Simulation summary

Q: What does r2SCAN give for ordered Sn-for-Ru substitution (1 per 16 Ru sites) in Ru (space group P6₃/mmc) (electrically neutral P6̄m2 cell of Ru₁₅Sn, tensile test along [0001], fully relaxed apart from the imposed strain) (remark: run without spin, though a magnetic state lies lower at the highest stress)?
A: The volume change at 11.2% tensile strain is 6.4 %, the volume change at 12.5% tensile strain is 7.2 %, the volume change at 15% tensile strain is 8.6 % and the volume change at 17.5% tensile strain is 10.0 %.